Simulation summary

At the revTPSS level, Ta₃AlSi₂C₅ [Cm, #8] (remark: doubtful: it includes the strain energy of another functional's geometry) shows an alloy formation enthalpy from the Cm parent compounds Ta₃Si₃C₅ and Ta₃Al₃C₅ of 64.94 meV/atom.